r2SCAN predicts that MgZnO2 (Pmc21) with Al on 6.25% of the Zn sites (1.3×10²¹ cm⁻³) (ordered alloy, periodic array of neutral dopants, at the undoped r2SCAN lattice, no spin-orbit coupling) (remark: the same calculation in HSE06 missed its lab check) has an optical effective mass along a (undoped host with as many electrons in rigid bands) of 0.496 m_e, an optical effective mass along b (undoped host with as many electrons in rigid bands) of 0.516 m_e and an optical effective mass along c (undoped host with as many electrons in rigid bands) of 0.505 m_e.